DFT results

In2Al2N3P (space group Cm, #8) by hybrid DFT (HSE06) → V/N 15.0 Å³/atom
ZrAuCu4 (space group F-43m), -1.6% biaxial strain in the (111) plane by DFT (r2SCAN) → density of electronic states g(E) within roughly 0.2 eV on either side of the Fermi level 0.527 states/eV per atom, strain energy 7.037 meV atom⁻¹, average in-plane stress (tensile positive) -5.192 GPa
InGa3AsSb3 (space group Cm, #8) by DFT (r2SCAN) (remark: without LO-TO splitting) → ω_max(Γ) 176 cm^-1
Rb2Mg3SiAs4 (space group C222, #21) by DFT (PBEsol) → V/N 26.4 Å³/atom
K2CaTa2O7 (space group I4/mmm, #139) by DFT (r2SCAN) → theoretical density 5.795 g/cm3, average nearest-neighbor distance ⟨dNN⟩ 2.135 Å, unit-cell edge length a 3.958 Å, lattice constant c 21.67 Å, Ca-site bond length averaged over the 12 nearest neighbours 2.736 Å
Lu2PdAg (space group P4/mmm, #123) by MS1 → V/N 20.8 Å³/atom
Cu2CdI4 (space group P-42m, #111) by GFN1-xTB (tight binding) → bulk modulus 22 GPa
SbNO (space group P-4) by DFT (PBEsol) → V/N 18.8 Å³/atom